We ran r²SCAN on a (01-15) slab of MgGaAsPo [R3m, #160] and found that its specific surface energy is 0.39 J m⁻². When the (110) surface of Cu2ScAlCr8S16 [P-4m2] is calculated with r²SCAN, the specific surface energy is 0.61 J m⁻². We ran r²SCAN on a (20-21) slab of Be7B2C3 [P6_3mc, #186] (remark: may be polar) and found that its specific surface energy is 1.82 J m⁻². We ran r²SCAN on a (100) slab of WMn5Al2 [P4/mmm, #123] and found that its specific surface energy is 2.04 J m⁻². When the (101) surface of BaMnO2 [I-42d] is calculated with r²SCAN (remark: perhaps lowered by a distortion), the specific surface energy is 0.68 J m⁻². When a (10-10) slab of Ga2IrO6 [P321, #150] is calculated with r²SCAN, the specific surface energy is 1.37 J m⁻². We ran r²SCAN on the (114) surface of BaCoO2 [C2] and found that its specific surface energy is 0.67 J m⁻². We ran r2SCAN+U on a (010) slab of CrWF6 [P2_1/m, #11] (remark: perhaps lowered by a distortion) and found that its specific surface energy is 0.68 J m⁻². When the (100) surface of Zr2TaNb2Mn6Fe2Al2 [I-4] is calculated with r²SCAN, the specific surface energy is 2.27 J m⁻². When a (2-11) slab of YPd4Au7 [P-1, #2] is calculated with r²SCAN, the specific surface energy is 1.05 J m⁻². When a (312) slab of barium sulfate [I-4, #82] is calculated with r²SCAN, the specific surface energy is 0.52 J m⁻². When a (10-11) slab of Hf2Nb2Mn6GaAl [P3m1, #156] is calculated with r²SCAN, the specific surface energy is 2.30 J m⁻². When a (101) slab of CeMgScN3 [Imm2, #44] is calculated with r²SCAN (remark: may be polar), the specific surface energy is 1.33 J m⁻². When a (112) slab of Co4Pd [C2/c, #15] is calculated with r2SCAN+rVV10, the specific surface energy is 2.38 J m⁻². We ran r²SCAN on a (10-14) slab of Y2PtAs2 [P6_3/mmc, #194] and found that its specific surface energy is 1.05 J m⁻². We ran r²SCAN on the (10-11) surface of Nb2VMn3 [R-3m] and found that its specific surface energy is 2.47 J m⁻².